Calculations on the reaction C2H5O* → C2H5* + O* at a full inhibitor layer of ethanol (bound by EtOH → C2H5O* + ½ H2; 6.7 per nm²) on W(110) (clean surface) (slab cell with a surface area of 1.48 nm²) with r2SCAN+rVV10 (remark: this method missed its lab check on layers' densities and losses; the products may lie far above their lowest places) yield an energy of reaction to the adsorbed products of -1.39 eV. Calculations on the reaction Mg (adatom) + Ga (top layer) → Mg (top layer) + Ga (adatom) (an adatom's exchange into the top layer) on GaAs(110) clean surface (lateral cell area of 1.35 nm²) with r2SCAN+rVV10 (remark: not checked against measurements) yield an energy of reaction of 0.24 eV and a best-site reaction energy to the product, among the sites sampled of -0.40 eV. With r2SCAN+rVV10//rev-vdW-DF2, we obtain for the transformation of surface-bound Mo(NH3)Br2 into surface-bound Mo(HBr)(NH2)Br on the Mo/N-terminated (001) facet of β-phase Mo2N (remark: this method puts whole depositions too far uphill) a reaction energy with each species adsorbed separately of 1.59 eV. With r2SCAN+rVV10, we obtain for the reaction Si-H* + B2H6 → Si-B2H5* + H2 on H/Si(110) (1 H on each first-layer Si) (slab cell with a surface area of 1.25 nm²) (remark: not checked against measurements; the gaseous product is hardly bound there) an energy of the adsorbed products relative to the separated reactants of 1.08 eV.